Simulation summary

HSE06 gives BeB2O4 in I-4 a computed energy band gap of 8.76 eV. r2SCAN+rVV10 predicts that La2WO5(O2) in I4/mcm has a crystallographic density Dx of 5.98 g cm⁻³, an energy relative to the most stable decomposition products of 328 meV per atom and a cohesive energy of 6.35 eV per atom. r2SCAN gives Sb2TeO8 in P-1 (ISPIN = 1) a formation energy from the elements of -1.13 eV per atom. r2SCAN+U predicts that NiTcO3 (nickel technetium oxide) in R-3 has a formation energy from the elements of -1.53 eV per atom. r2SCAN+rVV10 predicts that Hf2PNS in R-3m has an average volume per atom of 17.5 Å3/atom. r2SCAN predicts that YThAu2InSn in P-4m2 has an average volume per atom of 26.3 Å3/atom. r2SCAN predicts that LiScMn3Si8B48 in Pm has a formation energy from the elements of -0.11 eV per atom. r2SCAN predicts that LaCu5Si (lanthanum copper silicide) in C2/m (ISPIN = 1) has a formation energy from the elements of -0.22 eV per atom.